First-principles data

crystal	system	functional	defect formation energy E<sub>f</sub> (E<sub>F</sub> at midgap, most favorable chemical potentials) [eV]
pyrophyllite dehydroxylate (Al<sub>2</sub>Si<sub>4</sub>O<sub>11</sub>)	Cr substituting for Si (Cr<sub>Si</sub>)	the study of a defect (r2SCAN+rVV10, against HSE06's band edges)	1.20